First-principles data

With r2SCAN+rVV10, we obtain for CdAg$_2$GeTeS$_3$(010) (space group No. 8) (remark: on (010), S next to Ag and Cd, H to S) an energy of H2S's fragments side by side in the try's functional of -1.23 eV.